Computed values

Crystal & System & Method & Remark & Layer-averaged cation Bader charge (cation layer 1) [e] & Layer-averaged cation Bader charge (cation layer 2) [e] & Layer-averaged cation Bader charge (cation layer 3) [e] & Layer-averaged cation Bader charge (cation layer 4) [e] & Layer-averaged cation Bader charge (cation layer 5) [e] & Layer-averaged cation Bader charge (cation layer 6) [e] \\
\hline
ferroelectric o-phase (Pca21) Hf$_{0.5}$Zr$_{0.5}$O$_2$ (001) layer between two grounded Mo (110) contacts & 8 cation planes thick, ordered alloy, bcc Mo strained to fit the film, abrupt single-domain model, polarization counted from cubic fluorite, with Hf in place of all the outermost cations at its top interface, polarized away from the top interface, planes counted from the interface that the polarization points away from & r²SCAN+rVV10 & not checked against measurements & 2.44 & 2.67 & 2.67 & 2.67 & 2.67 & 2.67 \\